Calculated properties

BF3 on hydroxylated bixbyite Y2O3(111) with 3.1 bridging OH per nm², molecular adsorption, coverage 0.52 nm⁻²; r2SCAN+rVV10; shortest bond from adsorbate F to surface Y 2.39 Å; shortest bond from adsorbate B to surface O 1.41 Å; largest change in B-F bond length on adsorption 0.171 Å